Simulation summary

Formula  Case  Theory  Remark  Mean length of the bonds involved in the stretch [Å]
a-SiO2 terminated by OH at an areal density of 4.1 nm⁻²  band of the C-C stretch of CH3 bonded to C (mixed with the N-C stretch of CH2 bonded to C and N; rock of CH3 bonded to C; the lower in wavenumber of 2 such; one mode per cell) at the reacting site before the step O-H* + O-Hf(NEtMe)3* → (O)2Hf(NEtMe)2* + HNEtMe (earlier: Hf(NEtMe)4 binds at O-H and loses NEtMe as HNEtMe), A_cell = 1.5 nm²  rev-vdW-DF2  one small patch, and a learned potential made the glass  1.530